compound, system, theory, remark, log10 k_fwd (s⁻¹) at 200 °C, log10 k_fwd (s⁻¹) at 300 °C, log10 k_fwd (s⁻¹) at 400 °C, "log10(k_rev/s⁻¹) at 300 °C, per site at unit coverages"
bond scission of adsorbed SiClCH₃ that gives SiCH₃* and Cl* on molybdenum (110), -, harmonic transition-state theory on optB88-vdW//rev-vdW-DF2, the same calculation in rev-vdW-DF2 missed its lab check on barriers; the saddle is mainly another motion than the bond's breaking, 12.6, 12.6, 12.6, -1.9
the reaction Ru(cyclo[C(CH(CH2)(CH3))CHCHC(CH3)CHCH])(chd)* → Ru(chd)* + cyclo[C(CH(CH2)(CH3))CHCHC(CH3)CHCH]* on Ru(10-15), "chd: 1,3-cyclohexadiene", harmonic transition-state theory on rev-vdW-DF2, "this method missed its lab check on barriers; the barrier may be too low, as DFT didn't follow the whole path", 11.8, 12.0, 12.2, 2.3